{"compound": "BaCu2In", "space_group": "R-3m", "system": "(11-20) surface, 4.5 Å film", "method": "r²SCAN+SOC", "surface energy σ [J/m^2]": 0.77}
{"compound": "CdSn3Se4", "space_group": "R-3m", "method": "GGA-PBEsol", "isotropic shear modulus μ (Hill approximation) [GPa]": 24.95, "E_Hill [GPa]": 65.68, "elastic constant C11 [GPa]": 93.95, "elastic constant C12 [GPa]": 41.72, "elastic constant C13 [GPa]": 46.53, "elastic constant C33 [GPa]": 79.66}
{"compound": "trigonal Ca1 Fe3 La1 O9 Sr1", "space_group": "P3m1, trigonal", "method": "GGA-PBEsol", "average volume per atom [Å3/atom]": 10.8}
{"compound": "tetragonal Al4 Mn1 Pt3 Y2", "space_group": "P-4m2, tetragonal", "method": "GGA-PBEsol", "remark": "doubtful: it relaxed to a cell whose proportions differ from the given one's by over 8%", "mean density of states in a window of roughly ±0.4 eV centred on EF [states/eV per atom]": 0.634, "spin polarization near the Fermi level [%]": -10.46, "largest local magnetic moment (spin contribution) [μ_B]": 2.715}
{"compound": "tetragonal Ca1 Mg1 P1", "space_group": "I4/mmm, tetragonal", "system": "(100)-oriented surface, 10.2 Å film", "method": "HSE", "remark": "doubtful", "vacuum work function [eV]": 3.24}
{"compound": "orthorhombic Pd2 Sn1", "space_group": "Pnma, orthorhombic", "system": "Mg_Sn, 1 in 8", "method": "r²SCAN", "substitution energy [eV]": -0.52}
{"compound": "hexagonal N2 Si1 Sn1 Ti4", "space_group": "P-6m2, hexagonal", "system": "neutral Si_Sn, 32-atom cell", "method": "r²SCAN", "avg. 1NN radial relaxation around the defect (+ outward, − inward) [angstrom]": -0.031, "maximum atomic displacement in the host lattice [angstrom]": 0.064}
{"compound": "orthorhombic Cr2 V3 W3", "space_group": "Immm, orthorhombic", "system": "(010)-oriented surface, 4.3 Å film", "method": "HSE", "computed bandgap energy [eV]": 0.00}
{"compound": "monoclinic Ga5 In1 S2 Se3 Te1", "space_group": "Cm, monoclinic", "method": "rev-vdW-DF2", "electron band mass [m_0]": 0.12}
{"compound": "tetragonal Mn3 Si4", "space_group": "I4/mmm, tetragonal", "method": "HSE", "mean density of states in a window of roughly ±0.2 eV centred on EF [states/eV per atom]": 0.197, "spin polarization near the Fermi level [%]": -70.15, "largest local magnetic moment (spin contribution) [μ_B]": 1.284}
{"compound": "Zr3CoBi", "space_group": "P21/m", "system": "(010) surface, 7.9 Å film", "method": "r²SCAN", "vacuum work function [eV]": 3.60}
{"compound": "V2MoO6", "space_group": "P42/mnm", "system": "(100) surface, 4.7 Å film", "method": "r²SCAN", "avg. NN distance rNN [angstrom]": 1.787, "film thickness (nucleus to nucleus) [angstrom]": 4.605, "smallest interatomic separation [angstrom]": 1.772}
{"compound": "tetragonal Ca1 Ga1 Ge1 Rh2", "space_group": "I4mm, tetragonal", "system": "Cd_Ga, 1 in 5", "method": "r²SCAN+SOC", "remark": "doubtful: it includes the strain energy of another functional's geometry", "substitution energy [eV]": 1.59}
{"compound": "hexagonal Pt1 Si2 Y3 Zn3", "space_group": "P-62m, hexagonal", "system": "(10-10)-oriented surface, 5.9 Å film", "method": "r²SCAN", "avg. NN distance rNN [angstrom]": 2.700, "film thickness (nucleus to nucleus) [angstrom]": 4.844, "smallest interatomic separation [angstrom]": 2.569}
{"compound": "trigonal Ba1 Co1 O8 V2", "space_group": "P-3, trigonal", "system": "(10-10)-oriented surface, 4.5 Å film", "method": "HSE", "remark": "doubtful: this k-mesh is coarse for a metal", "ionization energy [eV]": 8.39}
{"compound": "tetragonal Cu2 La1 P2", "space_group": "I4/mmm, tetragonal", "system": "(100)-oriented surface, 3.9 Å film", "method": "r²SCAN", "mean density of states in a window of roughly ±0.2 eV centred on EF [states/eV per atom]": 0.326}